DFT results

PdSn2 (No. 225), uniaxial strain ε = +1.5% along [001]; DFT-PBEsol; density of states within about 0.2 eV of the Fermi level: 0.386 states/eV per atom; mean Fermi velocity: 9.556 10⁵ m/s; energy relative to the unstrained cell: 0.749 meV/atom; uniaxial stress, positive in tension: 0.826 GPa
Zr2Ge (I4/mcm); optB86b-vdW; density of states within about 0.2 eV of the Fermi level: 0.500 states/eV per atom
Fe5Ga (No. 12); DFT-PBEsol; density of states within about 0.2 eV of the Fermi level: 0.673 states/eV per atom; spin polarisation near the Fermi level: 6.06 %; shear modulus (Hill average): 87.47 GPa; Young's modulus (Hill average): 228.2 GPa; largest spin moment on one atom: 2.284 μB; Poisson's ratio (Hill average): 0.304
Pt2Ni2CuRu3 (No. 69), +2% biaxial strain in (001), no Poisson relaxation; MS-B86bl; density of states within about 0.2 eV of the Fermi level: 1.550 states/eV per atom
LuCo2Ge2 (No. 139), uniaxial strain ε = +1.5% along [001]; DFT-HSE06; density of states within about 0.2 eV of the Fermi level: 0.227 states/eV per atom; energy relative to the unstrained cell: 2.128 meV/atom; uniaxial stress, positive in tension: 2.902 GPa
AuGeAs2 (No. 12), at 5 GPa; HISS+SOC; density of states within about 0.2 eV of the Fermi level: 0.226 states/eV per atom; mean Fermi velocity: 11.30 10⁵ m/s
Ti6Ga2C (No. 123), uniaxial strain ε = +2% along [001]; DFT-PBEsol; density of states within about 0.2 eV of the Fermi level: 1.018 states/eV per atom; energy relative to the unstrained cell: 2.737 meV/atom; uniaxial stress, positive in tension: 2.907 GPa
PdNiO2 (R-3m), -0.5% biaxial strain in the (0001) plane; DFT-HSE06; density of states within about 0.2 eV of the Fermi level: 0.444 states/eV per atom; mean Fermi velocity: 3.904 10⁵ m/s; energy relative to the unstrained cell: 0.548 meV/atom; mean in-plane stress, positive in tension: -1.731 GPa
HfZrCSe (No. 186), fixed HfZrCS cell; DFT-PBEsol; density of states within about 0.2 eV of the Fermi level: 0.168 states/eV per atom
MgNi3S4 (No. 215), shear strain of +3% between the [001] and [110] directions; DFT-PBEsol; density of states within about 0.2 eV of the Fermi level: 0.817 states/eV per atom; energy relative to the unstrained cell: 1.007 meV/atom; shear stress: 0.646 GPa
PbZn3S2Te2 (No. 160); r2SCAN+SOC; density of states within about 0.2 eV of the Fermi level: 0.213 states/eV per atom
SnSiP2 (No. 122); LAK; density of states within about 0.2 eV of the Fermi level: 0.087 states/eV per atom
MgLaCu2Zn2 (No. 164); DFT-PBEsol; density of states within about 0.2 eV of the Fermi level: 0.698 states/eV per atom
Pd5Ag3 (No. 65), uniaxial ε_[010] = +1.6%, ε⊥ = 0; DFT-PBEsol; density of states within about 0.2 eV of the Fermi level: 0.836 states/eV per atom; energy relative to the unstrained cell: 2.417 meV/atom; uniaxial stress, positive in tension: 3.174 GPa
Ti3Ni2Ag3 (No. 189); DFT-HSE06; density of states within about 0.2 eV of the Fermi level: 0.486 states/eV per atom
WGeSi (No. 123); LAK; density of states within about 0.2 eV of the Fermi level: 0.104 states/eV per atom